Simulation summary

With PBE, we obtain for neutral Va<sub>N</sub> (site 2 of 2) in phenacite-type Ge<sub>3</sub>N<sub>4</sub> (28-atom cell, Ge-rich growth conditions) (remark: doubtful: it includes the strain energy of another functional's geometry) an energy of formation of 2.45 eV.
Calculations on neutral Va<sub>Ge</sub> (site 2 of 3) in rhombohedral Ge<sub>3</sub>Si (R-3m) (+1% biaxial strain in the (0001) plane (cubic {111}), 32-atom supercell, Ge-rich conditions) with PET-OMat-S (machine-learned potential) yield an energy of formation of 2.45 eV.
Calculations on neutral Va<sub>Zr</sub> in tetragonal HfZrO<sub>4</sub> (P-4m2) (vs. pure elements, 24 atoms/cell) with PBE (remark: doubtful: it includes the strain energy of another functional's geometry) yield an energy of formation of 15.82 eV.
With PET-MAD-S 1.6 (machine-learned potential), we obtain for neutral Va<sub>Rh</sub> in B2 MgRh (32-atom cell, Mg-rich growth conditions) an energy of formation of 0.26 eV.